Computed values

Formula; Space group; Case; Method; Result
Al₄NiTi; Amm2; under +4.5% shear between [100] and [001]; PET-OMat-S (machine-learned potential); "energy difference ΔE with respect to the unstrained lattice 8.222 meV/atom; σ_shear 3.959 GPa"
SrLaGaO4; I4mm; +1.5% biaxial strain in the (110) plane, other dimensions held; WC; calculated direct band gap 3.482 eV